{"compound": "gas-phase reaction Cu(hfac)2(OH2) → Cu(hfac)2 + H2O", "system": "hfac: hexafluoroacetylacetonato", "method": "r²SCAN-D4//PBE0-D3(BJ)", "remark": "this method missed its lab check", "bond dissociation enthalpy at 298 K [kJ/mol]": 35.9}
{"compound": "gas-phase reaction MgCpI → MgCp + I", "method": "r²SCAN-D4//PBE0-D3(BJ)", "remark": "not checked against measurements", "bond dissociation enthalpy at 298 K [kJ/mol]": 336.6}
{"compound": "the gas-phase reaction InMe2(CH2Ph) → InMe2 + CH2Ph", "method": "PBE0-D3(BJ)", "remark": "not checked against measurements", "bond dissociation enthalpy at 298 K [kJ/mol]": 207.6, "reaction entropy at 298 K and 1 bar [J/(mol K)]": 177}
{"compound": "gas-phase reaction SiF3(Me-amd) → SiF2(Me-amd) + F", "system": "Me-amd: N,N'-dimethylacetamidinato", "method": "ωB97M(2)//PBE0-D3(BJ)", "bond dissociation enthalpy at 298 K [kJ/mol]": 670.4}
{"compound": "the gas-phase reaction TaBr → Ta + Br", "method": "ωB97M-V//PBE0-D3(BJ)", "remark": "spin-orbit coupling is treated only roughly; a ground state's spin is unsure", "bond dissociation enthalpy at 298 K [kJ/mol]": 321.8, "Gibbs energy of reaction at 298 K and 1 bar [kJ/mol]": 294, "Gibbs energy of reaction at 500 K and 1 bar [kJ/mol]": 275, "Gibbs energy of reaction at 700 K and 1 bar [kJ/mol]": 256}
{"compound": "the gas-phase reaction Ni(PF3)2 → Ni(PF3) + PF3", "method": "ωB97M(2)//PBE0-D3(BJ)", "remark": "this method missed its lab check", "bond dissociation enthalpy at 298 K [kJ/mol]": 178.0}
{"compound": "gas-phase reaction Sn(NH2)3(NMe2) → Sn(NH2)2(NMe2) + NH2", "method": "PBE0-D3(BJ)", "remark": "not checked against measurements", "bond dissociation enthalpy at 298 K [kJ/mol]": 281.8, "reaction entropy at 298 K and 1 bar [J/(mol K)]": 167}
{"compound": "gas-phase reaction LaCl2(NMe2) → LaCl2 + NMe2", "method": "ωB97M(2)//PBE0-D3(BJ)", "remark": "not checked against measurements", "bond dissociation enthalpy at 298 K [kJ/mol]": 367.7}